formula; symmetry; case; functional; remark; result
BSi2As; I-42d; -0.75% biaxial strain in the (001) plane; B3PW91; -; "E_strain 1.438 meV atom⁻¹; average in-plane stress (σxx + σyy)/2 (tensile > 0) -1.822 GPa"
ordered Ga0.5Al0.5N; R3m; (0001) in-plane biaxial strain of +2.4%; r²SCAN; -; "E_strain 18.16 meV atom⁻¹; average in-plane stress (σxx + σyy)/2 (tensile > 0) 10.80 GPa"
D03 Cu3Al; -; under uniaxial strain of +2% in the [001] direction; r²SCAN; doubtful: the k-mesh, or the interpolation on it, may be too coarse; "E_strain 0.990 meV atom⁻¹; σ_uniaxial (tensile > 0) 0.613 GPa"
GaAl2BP4; P3m1; (0001) in-plane biaxial strain of +1%; GGA-PBEsol; -; "E_strain 2.144 meV atom⁻¹; average in-plane stress (σxx + σyy)/2 (tensile > 0) 1.959 GPa"
CoCuIn3; P3m1; (11-20) in-plane biaxial strain of +3%; SevenNet-0 (machine-learned potential); -; "E_strain 8.707 meV atom⁻¹; average in-plane stress (σxx + σyy)/2 (tensile > 0) 2.289 GPa"
Na3TeF; Pm-3m; (001) in-plane biaxial strain of -2.4%; GGA-PBEsol; -; "E_strain 5.841 meV atom⁻¹; average in-plane stress (σxx + σyy)/2 (tensile > 0) -1.914 GPa"
ordered Si0.3Ge0.7; R3m; (0001) in-plane biaxial strain of -1%; Tersoff (force field); -; "E_strain 2.687 meV atom⁻¹; average in-plane stress (σxx + σyy)/2 (tensile > 0) -2.003 GPa"
GaAlNAs; P2221; biaxially strained by +2% in the (010) plane, cell otherwise fixed; r²SCAN; -; "E_strain 9.699 meV atom⁻¹; average in-plane stress (σxx + σyy)/2 (tensile > 0) 4.655 GPa"
Ba2BiNbO6; R-3; +1% biaxial strain in the (0001) plane; PET-OMat-S (machine-learned potential); -; "E_strain 2.143 meV atom⁻¹; average in-plane stress (σxx + σyy)/2 (tensile > 0) 2.100 GPa"
pseudocubic Si3P4; P-43m; (110) in-plane biaxial strain of +1.5%; GGA-PBEsol; -; "E_strain 4.443 meV atom⁻¹; average in-plane stress (σxx + σyy)/2 (tensile > 0) 2.587 GPa"
MgCd2SeSTe; Cm; +3% biaxial strain in the (001) plane, other dimensions held; vdW-DF2; -; "E_strain 13.20 meV atom⁻¹; average in-plane stress (σxx + σyy)/2 (tensile > 0) 2.235 GPa"
In2CdF4; I4/mmm; biaxially strained by +3.6% in the (001) plane, cell otherwise fixed; r²SCAN+rVV10; -; "E_strain 16.10 meV atom⁻¹; average in-plane stress (σxx + σyy)/2 (tensile > 0) 4.086 GPa"
ZrSi2-type HfGe2; -; (010) in-plane biaxial strain of -4.5%; MACE-MPA-0 (machine-learned potential); -; "E_strain 68.67 meV atom⁻¹; average in-plane stress (σxx + σyy)/2 (tensile > 0) -15.13 GPa"
ordered SrS0.5Se0.5; P4/mmm; (110) in-plane biaxial strain of -2.25%; optB86b-vdW; -; "E_strain 12.93 meV atom⁻¹; average in-plane stress (σxx + σyy)/2 (tensile > 0) -3.314 GPa"
CsAlSeS; Ama2; -0.5% uniaxial strain along [001]; TM; -; "E_strain 0.033 meV atom⁻¹; σ_uniaxial (tensile > 0) -0.043 GPa"
ordered Sc0.5Al0.5N; P4/mmm; (001) in-plane biaxial strain of +3.6%; LDA; -; "E_strain 34.66 meV atom⁻¹; average in-plane stress (σxx + σyy)/2 (tensile > 0) 14.39 GPa"